Simulation summary

At the r2SCAN meta-GGA level, Zr4IrSi (space group P4/mcc) shows an E_f of -0.72 eV per atom. At the r2SCAN meta-GGA level, intermetallic AgZn4Ga2 (space group No. 1) shows an E_f of 0.08 eV per atom. According to r2SCAN meta-GGA, intermetallic SrCaMgZn (space group No. 216) has an E_f of -0.07 eV per atom. According to r2SCAN meta-GGA, NdCo9Si2 (neodymium cobalt silicide) (space group No. 141) has an E_f of -0.19 eV per atom. According to r2SCAN meta-GGA, intermetallic Mg3Cu2Zn (space group No. 123) has an E_f of -0.07 eV per atom. According to r2SCAN meta-GGA, La4RuSb (lanthanum ruthenium antimonide) (space group No. 11) has an E_f of -0.64 eV per atom. According to r2SCAN meta-GGA, Sr2LaCu4O8 (space group Cmmm) has an E_f of -1.88 eV per atom. At the r2SCAN+rVV10 level, C12H7CuN6O2 (space group No. 4) shows an E_f of -0.02 eV per atom. At the r2SCAN+rVV10 level, K3Pm2DySe6 (potassium promethium dysprosium selenide) (space group No. 12) shows an E_f of -2.05 eV per atom. According to r2SCAN meta-GGA, AcScO3 (actinium scandium oxide) (space group No. 74) has an E_f of -3.82 eV per atom. At the r2SCAN meta-GGA level, Cd4B6O13 (space group No. 217) shows an E_f of -2.15 eV per atom. At the r2SCAN+rVV10 level, C6H10O3 (space group No. 145) shows an E_f of -0.42 eV per atom. According to r2SCAN+rVV10, Na3LaSm2Se6 (space group C2/m) has an E_f of -1.99 eV per atom. According to r2SCAN meta-GGA, Tl2TiGe3O9 (space group No. 176) has an E_f of -1.93 eV per atom. At the r2SCAN meta-GGA level, CrIr8 (space group I4/mmm) shows an E_f of -0.09 eV per atom. At the r2SCAN meta-GGA level, Cu2MgInS4 (copper magnesium indium sulfide) (space group No. 121) shows an E_f of -0.77 eV per atom.